Simulation summary

Compound, Space group, Method, Result
NiAl5, C2/m, PBE, formation enthalpy -0.2 eV atom⁻¹
NbCoAl10, No. 148, PET-OMat-S (machine-learned potential), elastic modulus C44 60.16 GPa